r2SCAN+rVV10 with HSE06 band edges gives Im-3m Li(110) on P3121 BeF2(10-10) (remark: this method failed a lab check: a barrier's change between two metals on one substrate) an n-type SBH of 2.69 eV and a p-type SBH of 8.37 eV.
r2SCAN+rVV10 gives zircon-type HfSiO₄ (101) covered by tetragonal InGaSb₂ (100) [zincblende (110)] an ideal work of separation of 0.55 J/m², a d_min (film–substrate) of 2.34 Å and a dipole potential step across the interface of 0.82 eV.
r2SCAN+rVV10 with HSE06 band edges predicts that InSe (0001) (P6₃/mmc) deposited on orthorhombic TcP₃ (100) has a barrier height for holes going from the film to the substrate of -0.20 eV and a barrier height for electrons going from the substrate to the film of -0.03 eV.
DFT-r2SCAN predicts that AlGaAs₂ (001) covered by PtSn₄ has an interfacial energy σ of 0.68 J/m².
DFT-r2SCAN gives a Zr₀.₉Ti₀.₁O₂/Si gate stack (remark: a learned potential made the glass; this method failed its lab check) a gate dielectric density of 5.157 g cm⁻³ and an electronic contribution to the insulator's dielectric constant of 4.598.
r2SCAN with HSE06 band edges predicts that Ga₂AsSb (001) covered by TiNi₃ (remark: this method failed its lab check) has an n-type SBH of 0.10 eV and a p-type SBH of 0.31 eV.
DFT-r2SCAN gives IrGe on SiGe(001) an interfacial energy σ of 0.75 J/m².
r2SCAN+rVV10 gives α-GaGeTe (0001) covered by orthorhombic SrV₂O₆ (001) an ideal work of separation of 0.27 J/m², a d_min (film–substrate) of 3.23 Å and a dipole potential step across the interface of -0.01 eV.
dielectric-dependent PBE0 predicts that amorphous Si1O0.8N0.8 on GaP (remark: a learned potential made the glass; this method failed its lab check) has a calculated dielectric film band gap (Eg) of 6.428 eV.
r2SCAN+rVV10 predicts that tetragonal WSi₂ (101) covered by cubic BaZrO₃ (100) (remark: an idealized interface; this method failed its lab check) has a frozen-ion A/C of the interface of -0.2 m²/F and an interface contribution to EOT (frozen ions) of -0.1 Å.
r2SCAN+rVV10 with HSE06 band edges gives P4/mmm CoPt(001) on P63mc InN(11-20) (remark: this method failed a lab check: a barrier's change between two metals on one substrate) an n-type SBH of -0.65 eV and a p-type SBH of 1.33 eV.
DFT-r2SCAN gives AuSn on 6H-SiC(0001) an interfacial energy σ of 1.59 J/m².